Simulation summary

crystal & space group & case & theory & T_c (iso. Eliashberg, r2SCAN, incl. any SOC correction) [K] \\
\hline
rhombohedral Ga1 S3 Sc4 & R-3m, rhombohedral & spin-orbit: if heavy & isotropic Eliashberg theory in r2SCAN & 1.7 \\
trigonal C1 Cu1 Nb2 S2 & P3m1, trigonal & - & isotropic Eliashberg theory in r2SCAN & 3.6 \\
tetragonal S4 Sc5 Si1 & I4/m, tetragonal & - & isotropic Eliashberg theory in r2SCAN & 0.2 \\
tetragonal B2 Rh5 Sc2 Zn1 & P4/mbm, tetragonal & - & isotropic Eliashberg theory in r2SCAN & 0.0 \\
hexagonal Ho1 Pd1 Zn1 & P-62m, hexagonal & - & isotropic Eliashberg theory in r2SCAN & 2.2 \\
orthorhombic N4 Ti6 Zn1 & Cmcm, orthorhombic & - & isotropic Eliashberg theory in r2SCAN & 0.6 \\
cubic In3 S4 & Fd-3m, cubic & - & isotropic Eliashberg theory in r2SCAN & 12.4 \\
orthorhombic Ga2 La5 Rh1 & Pbam, orthorhombic & - & isotropic Eliashberg theory in r2SCAN & 5.4 \\
Sc2TcSi2 & P4/mbm & - & isotropic Eliashberg theory in r2SCAN & 1.0 \\
CrB-type SrSi & Cmcm & - & isotropic Eliashberg theory in r2SCAN & 0.0 \\
tetragonal Ga1 Zr1 & I41/amd, tetragonal & - & isotropic Eliashberg theory in r2SCAN & 0.0 \\
La3ZrO & Pm-3m & - & isotropic Eliashberg theory in r2SCAN & 2.6 \\
orthorhombic Ga1 Ge1 Ti1 & Cmcm, orthorhombic & - & isotropic Eliashberg theory in r2SCAN & 0.4 \\
tetragonal Ag1 Cu7 & P4/mmm, tetragonal & spin-orbit: if heavy & isotropic Eliashberg theory in r2SCAN & 0.0 \\
cubic As1 Pd1 Se1 & P213, cubic & - & isotropic Eliashberg theory in r2SCAN & 1.4 \\
tetragonal Cu4 Rh1 & I4/m, tetragonal & - & isotropic Eliashberg theory in r2SCAN & 0.0 \\
orthorhombic Mg1 N4 Ti3 & Cmmm, orthorhombic & - & isotropic Eliashberg theory in r2SCAN & 5.6 \\
Sc2BeSi3 & P6/mmm & spin-orbit: if heavy & isotropic Eliashberg theory in r2SCAN & 0.0 \\
rhombohedral C1 N3 Ti4 & R-3m, rhombohedral & - & isotropic Eliashberg theory in r2SCAN & 5.9 \\
Cs3Ag7 & Cmmm & - & isotropic Eliashberg theory in r2SCAN & 0.0 \\
tetragonal Nb1 Si1 Zr1 & I4/mmm, tetragonal & spin-orbit: if heavy & isotropic Eliashberg theory in r2SCAN & 0.0 \\
tetragonal Al2 Cu1 Se4 & I-4, tetragonal & spin-orbit: if heavy & isotropic Eliashberg theory in r2SCAN & 1.1 \\
monoclinic In1 Ni2 Sc4 Si4 & C2/m, monoclinic & - & isotropic Eliashberg theory in r2SCAN & 0.0 \\
orthorhombic Cu5 P2 Sr1 & Immm, orthorhombic & - & isotropic Eliashberg theory in r2SCAN & 0.0 \\